{"formula": "WCoSi", "sg": "F-43m, #216", "xc": "GGA-PBEsol", "remark": "without LO-TO splitting", "highest-frequency Γ mode without LO–TO splitting [cm-1]": 337}
{"formula": "Gd3Te2F4", "sg": "I4/mmm, #139", "xc": "r²SCAN", "remark": "without LO-TO splitting", "highest-frequency Γ mode without LO–TO splitting [cm-1]": 338}